When AlZn$_{3}$ (space group P4/mmm) is calculated with DFT (r2SCAN), the density is 6.24 g/cm³, the energy above competing phases is 36 meV/atom, the cohesive energy is 1.97 eV/atom and the states at Fermi level is 0.31 per eV per atom.